Calculated properties

Task: estimate the MACE-MPA-0 (machine-learned potential) result for BaSrCrSnO6 (space group F-43m) (+3% biaxial strain in the (001) plane, other dimensions held).
Answer: energy relative to the unstrained structure 16.61 meV/atom and average in-plane stress (tensile positive) 6.487 GPa